According to scalar-relativistic LDA, an isolated Li⁰–Ti⁰ atom pair (lowest state found, referenced to the free atoms) (remark: not checked against measurements) has an interaction energy ΔE_int at 0.3 Å of 684.6 eV, an interaction energy ΔE_int at 0.35 Å of 470.9 eV, an interaction energy ΔE_int at 0.4 Å of 333.8 eV, an interaction energy ΔE_int at 0.45 Å of 243.8 eV, an interaction energy ΔE_int at 0.5 Å of 183.4 eV and an interaction energy ΔE_int at 0.6 Å of 111.1 eV.

According to scalar-relativistic LDA, an isolated Ne⁰–Hf⁰ atom pair (lowest state found, referenced to the free atoms) (remark: not checked against measurements; lacks spin-orbit coupling, which matters here) has an interaction energy ΔE_int at 1.4 Å of 11.93 eV, an interaction energy ΔE_int at 1.5 Å of 7.522 eV, an interaction energy ΔE_int at 1.6 Å of 4.794 eV, an interaction energy ΔE_int at 1.8 Å of 1.992 eV, an interaction energy ΔE_int at 2 Å of 0.857 eV and an interaction energy ΔE_int at 2.2 Å of 0.376 eV.

According to scalar-relativistic ωB97M-V, an isolated B⁰–Zr⁰ atom pair (lowest state found, referenced to the free atoms) (remark: not checked against measurements) has an interaction energy ΔE_int at 1.5 Å of 0.493 eV, an interaction energy ΔE_int at 1.6 Å of -0.875 eV and an interaction energy ΔE_int at 1.8 Å of -1.962 eV.

According to scalar-relativistic LDA, an isolated pair of neutral He and Lu atoms (lowest electronic state found, relative to the separate atoms) (remark: not checked against measurements) has an interaction energy ΔE_int at 0.1 Å of 8863.6 eV, an interaction energy ΔE_int at 0.125 Å of 6075.7 eV, an interaction energy ΔE_int at 0.15 Å of 4363.2 eV, an interaction energy ΔE_int at 0.2 Å of 2432.7 eV, an interaction energy ΔE_int at 0.25 Å of 1469.3 eV and an interaction energy ΔE_int at 0.3 Å of 951.1 eV.

According to scalar-relativistic CCSD(T), an isolated Rh⁰–Ag⁰ atom pair (lowest state found, referenced to the free atoms) (remark: not checked against measurements) has an interaction energy ΔE_int at 1 Å of 215.3 eV, an interaction energy ΔE_int at 1.1 Å of 138.8 eV, an interaction energy ΔE_int at 1.2 Å of 90.15 eV, an interaction energy ΔE_int at 1.3 Å of 58.49 eV, an interaction energy ΔE_int at 1.4 Å of 37.04 eV and an interaction energy ΔE_int at 1.5 Å of 23.44 eV.

At the scalar-relativistic PBE0 level, an isolated Be⁰–Pb⁰ atom pair (lowest state found, referenced to the free atoms) (remark: not checked against measurements) shows an interaction energy ΔE_int at 0.45 Å of 757.5 eV, an interaction energy ΔE_int at 0.5 Å of 565.1 eV, an interaction energy ΔE_int at 0.6 Å of 335.1 eV and an interaction energy ΔE_int at 0.7 Å of 203.1 eV.

According to scalar-relativistic Hartree-Fock, an isolated pair of neutral He and Cr atoms (lowest electronic state found, relative to the separate atoms) (remark: not checked against measurements) has an interaction energy ΔE_int at 1.2 Å of 6.081 eV, an interaction energy ΔE_int at 1.3 Å of 4.050 eV, an interaction energy ΔE_int at 1.4 Å of 2.753 eV, an interaction energy ΔE_int at 1.5 Å of 1.924 eV, an interaction energy ΔE_int at 1.6 Å of 1.390 eV and an interaction energy ΔE_int at 1.8 Å of 0.803 eV.

According to scalar-relativistic LDA, an isolated pair of neutral In and Ta atoms (lowest electronic state found, relative to the separate atoms) (remark: not checked against measurements) has an interaction energy ΔE_int at 0.9 Å of 422.2 eV and an interaction energy ΔE_int at 1 Å of 264.0 eV.

At the scalar-relativistic r2SCAN level, an isolated Ca⁰–Sb⁰ atom pair (lowest state found, referenced to the free atoms) (remark: not checked against measurements) shows an interaction energy ΔE_int at 0.25 Å of 10499.3 eV, an interaction energy ΔE_int at 0.3 Å of 6884.4 eV, an interaction energy ΔE_int at 0.35 Å of 4642.4 eV, an interaction energy ΔE_int at 0.4 Å of 3261.2 eV, an interaction energy ΔE_int at 0.45 Å of 2370.2 eV and an interaction energy ΔE_int at 0.5 Å of 1774.9 eV.

At the scalar-relativistic Hartree-Fock level, an isolated Sc⁰–Br⁰ atom pair (lowest state found, referenced to the free atoms) (remark: not checked against measurements) shows an interaction energy ΔE_int at 1.2 Å of 59.47 eV, an interaction energy ΔE_int at 1.3 Å of 41.11 eV, an interaction energy ΔE_int at 1.4 Å of 27.60 eV, an interaction energy ΔE_int at 1.5 Å of 18.17 eV, an interaction energy ΔE_int at 1.6 Å of 11.51 eV and an interaction energy ΔE_int at 1.8 Å of 3.435 eV.

At the scalar-relativistic r2SCAN level, an isolated pair of neutral Os and Pt atoms (lowest electronic state found, relative to the separate atoms) (remark: not checked against measurements; lacks spin-orbit coupling, which matters here) shows an interaction energy ΔE_int at 1.8 Å of 1.533 eV, an interaction energy ΔE_int at 2 Å of -2.845 eV and an interaction energy ΔE_int at 2.2 Å of -3.967 eV.

According to scalar-relativistic Hartree-Fock, an isolated Br⁰–Rb⁰ atom pair (lowest state found, referenced to the free atoms) (remark: not checked against measurements) has an interaction energy ΔE_int at 2.2 Å of 0.737 eV and an interaction energy ΔE_int at 2.4 Å of -1.358 eV.

According to scalar-relativistic MP2, an isolated Tc⁰–Ag⁰ atom pair (lowest state found, referenced to the free atoms) (remark: not checked against measurements) has an interaction energy ΔE_int at 0.4 Å of 5561.1 eV, an interaction energy ΔE_int at 0.5 Å of 2909.9 eV, an interaction energy ΔE_int at 0.6 Å of 1666.2 eV, an interaction energy ΔE_int at 0.7 Å of 973.1 eV, an interaction energy ΔE_int at 0.8 Å of 563.9 eV and an interaction energy ΔE_int at 0.9 Å of 335.0 eV.

At the scalar-relativistic r2SCAN level, an isolated Ne⁰–Cd⁰ atom pair (lowest state found, referenced to the free atoms) (remark: not checked against measurements) shows an interaction energy ΔE_int at 0.2 Å of 8862.8 eV, an interaction energy ΔE_int at 0.25 Å of 5451.8 eV, an interaction energy ΔE_int at 0.3 Å of 3573.2 eV, an interaction energy ΔE_int at 0.35 Å of 2478.8 eV, an interaction energy ΔE_int at 0.4 Å of 1786.8 eV and an interaction energy ΔE_int at 0.45 Å of 1301.4 eV.

At the scalar-relativistic PBE0 level, an isolated Ge⁰–Os⁰ atom pair (lowest state found, referenced to the free atoms) (remark: not checked against measurements; lacks spin-orbit coupling, which matters here) shows an interaction energy ΔE_int at 1.6 Å of 7.959 eV, an interaction energy ΔE_int at 1.8 Å of -0.082 eV and an interaction energy ΔE_int at 2 Å of -3.105 eV.

At the scalar-relativistic r2SCAN level, an isolated N⁰–Au⁰ atom pair (lowest state found, referenced to the free atoms) (remark: not checked against measurements) shows an interaction energy ΔE_int at 0.2 Å of 8668.6 eV, an interaction energy ΔE_int at 0.25 Å of 5356.8 eV, an interaction energy ΔE_int at 0.3 Å of 3491.2 eV, an interaction energy ΔE_int at 0.35 Å of 2344.4 eV, an interaction energy ΔE_int at 0.4 Å of 1629.8 eV and an interaction energy ΔE_int at 0.45 Å of 1168.9 eV.